First-principles data

Within transition-state theory on ωB97M-V//r²SCAN+rVV10, the reaction [C4H7O2]* + Ru(EtCp)2 → EtCp* + [C4H7O2]Ru(EtCp) (Ru(EtCp)2 = bis(ethylcyclopentadienyl)ruthenium) at a full inhibitor layer of butanoic acid (bound by nPrCOOH + OH* → C4H7O2* + H2O; 3.4 per nm²), less one molecule per cell, on a-SiO₂ with a surface OH coverage of 4.1 per nm² (1.45 nm² surface unit cell, gas-phase pressure of 10 Pa) (remark: not checked against measurements; from a constrained structure, not a true saddle; one patch of a glass that a learned potential made; the slab has a lower form; with estimated vibrations) is found to have a log10 of the net rate per site in s⁻¹ at 150 °C, ignoring competing reactions of -42.0, a log10 of the net rate per site in s⁻¹ at 250 °C, ignoring competing reactions of -34.6 and a log10 of the net rate per site in s⁻¹ at 350 °C, ignoring competing reactions of -29.6. The reaction [C4H12NSi]* + Hf(NMe2)4 → NMe2* + [C4H12NSi]Hf(NMe2)3* (Hf(NMe2)4 = tetrakis(dimethylamido)hafnium) at a full inhibitor layer of (dimethylamino)trimethylsilane (bound by SiMe3(NMe2) → SiC4H12N* + CH3*; 0.9 per nm²) on adsorbate-free amorphous Al₂O₃ (1.11 nm² surface unit cell, gas-phase pressure of 10 Pa) was studied in transition-state theory on ωB97M-V//r²SCAN+rVV10 (remark: not checked against measurements; a higher saddle may lie on the way; an unconfirmed saddle; one patch of a glass that a learned potential made; the product can fall back, so it assumes a further step that takes 1 s; with estimated vibrations), where its log10 of the net rate per site in s⁻¹ at 150 °C, ignoring competing reactions equals -4.0, its log10 of the net rate per site in s⁻¹ at 250 °C, ignoring competing reactions equals -5.5 and its log10 of the net rate per site in s⁻¹ at 350 °C, ignoring competing reactions equals -7.4. The reaction N-H* + HfI4 → N-HfI3* + HI at a full inhibitor layer of acetylacetone (enol) (bound by Hacac + NH2* → C5H7O2* + NH3; 3.4 per nm²) on amorphous Si3N4 with 4.3 NH2 and 4.3 NH per nm² (1.16 nm² cell, gas at 10 Pa) was studied in transition-state theory on HSE06-D3(BJ)//r²SCAN+rVV10 (remark: not checked against measurements; from a constrained structure, not a true saddle; its edge-sharing tetrahedra may be unusually reactive; one patch of a glass that a learned potential made; other bonds change too; the final products' energy is unknown; the slab has a lower form; with estimated vibrations), where its log10 of the net rate per site in s⁻¹ at 150 °C, ignoring competing reactions equals -55.1, its log10 of the net rate per site in s⁻¹ at 250 °C, ignoring competing reactions equals -42.3 and its log10 of the net rate per site in s⁻¹ at 350 °C, ignoring competing reactions equals -35.8. The reaction O-[C3H9Si]* + Hf(NMe2)4 → O-Hf(NMe2)3* + [C3H9Si]NMe2 (Hf(NMe2)4 = tetrakis(dimethylamido)hafnium) at a full inhibitor layer of (dimethylamino)trimethylsilane (bound by SiMe3(NMe2) + H* → SiC3H9* + C2H7N; 2.5 per nm²), less one molecule per cell, on a-HfO₂ with a surface OH coverage of 6.7 per nm² (1.19 nm² surface unit cell, gas-phase pressure of 10 Pa) was studied in transition-state theory on HSE06-D3(BJ)//r²SCAN+rVV10 (remark: not checked against measurements; from a constrained structure, not a true saddle; one patch of a glass that a learned potential made; other bonds change too; with estimated vibrations), where its log10 of the net rate per site in s⁻¹ at 150 °C, ignoring competing reactions equals -15.9, its log10 of the net rate per site in s⁻¹ at 250 °C, ignoring competing reactions equals -14.3 and its log10 of the net rate per site in s⁻¹ at 350 °C, ignoring competing reactions equals -13.2. The reaction Ru(EtCp)2 → C14H17Ru* + H* (by C-H scission; Ru(EtCp)2 = bis(ethylcyclopentadienyl)ruthenium) at a full inhibitor layer of ethanethiol (bound by EtSH → C2H5S* + ½ H2; 6.3 per nm²), less one molecule per cell, on clean (0001) surface of ruthenium (1.57 nm² surface unit cell, gas-phase pressure of 10 Pa) was studied in transition-state theory on r²SCAN+rVV10 (remark: not checked against measurements; an unconfirmed saddle; assumes that the H is carried off; with estimated vibrations), where its log10 of the net rate per site in s⁻¹ at 150 °C, ignoring competing reactions equals -3.7, its log10 of the net rate per site in s⁻¹ at 250 °C, ignoring competing reactions equals -3.3 and its log10 of the net rate per site in s⁻¹ at 350 °C, ignoring competing reactions equals -3.0. Within transition-state theory on rev-vdW-DF2//r²SCAN+rVV10, the reaction HfCp(NMe2)3 → Hf(C5H5)(NMe2)2* + NMe2* (HfCp(NMe2)3 = (cyclopentadienyl)tris(dimethylamido)hafnium) at a full inhibitor layer of methanesulfonic acid (bound by MeSO3H → CH3SO3* + ½ H2; 6.1 per nm²) on clean (110) surface of tungsten (1.48 nm² surface unit cell, gas-phase pressure of 10 Pa) (remark: not checked against measurements; a surface atom is drawn up, over an unknown barrier; from a constrained structure, not a true saddle; its electronic state is in doubt; the final products' energy is unknown; with estimated vibrations) is found to have a log10 of the net rate per site in s⁻¹ at 150 °C, ignoring competing reactions of -96.1, a log10 of the net rate per site in s⁻¹ at 250 °C, ignoring competing reactions of -79.1 and a log10 of the net rate per site in s⁻¹ at 350 °C, ignoring competing reactions of -67.5.